Computed values

Compound & Space group & Theory & RPA contraction [%] \\
\hline
ordered Cs0.5Rb0.5Au & Fm-3m, #225 & derived from r²SCAN and from the RPA on the volume (on PBEsol's orbitals) & 3.6 \\